{"compound": "LaBiSb2", "space_group": "P4/mmm", "method": "r2SCAN+rVV10", "plasma frequency [eV]": 6.75, "√⟨v_F²⟩ [×10⁵ m/s]": 9.75, "λ × ρ0 [×10⁻¹⁶ Ω m²]": 11.1, "smallest principal plasma frequency [eV]": 6.64, "largest principal value of ωp [eV]": 6.80, "resistivity × MFP along the best axis [×10⁻¹⁶ Ω m²]": 11.1}
{"compound": "Ca2PaRh2", "space_group": "C2/c", "method": "DFT (r2SCAN)", "plasma frequency [eV]": 2.25, "√⟨v_F²⟩ [×10⁵ m/s]": 2.71, "λ × ρ0 [×10⁻¹⁶ Ω m²]": 28.8, "smallest principal plasma frequency [eV]": 1.68, "largest principal value of ωp [eV]": 3.03, "resistivity × MFP along the best axis [×10⁻¹⁶ Ω m²]": 17.4}
{"compound": "Ca4Pd3Ag", "space_group": "P4/mmm", "method": "DFT (r2SCAN)", "plasma frequency [eV]": 4.76, "√⟨v_F²⟩ [×10⁵ m/s]": 8.55, "λ × ρ0 [×10⁻¹⁶ Ω m²]": 19.6, "smallest principal plasma frequency [eV]": 4.64, "largest principal value of ωp [eV]": 4.81, "resistivity × MFP along the best axis [×10⁻¹⁶ Ω m²]": 19.2}
{"compound": "SrIn2Sn2", "space_group": "P-3m1", "method": "DFT (r2SCAN)", "plasma frequency [eV]": 2.26, "√⟨v_F²⟩ [×10⁵ m/s]": 5.74, "λ × ρ0 [×10⁻¹⁶ Ω m²]": 59.4, "smallest principal plasma frequency [eV]": 1.71, "largest principal value of ωp [eV]": 2.48, "resistivity × MFP along the best axis [×10⁻¹⁶ Ω m²]": 51.2}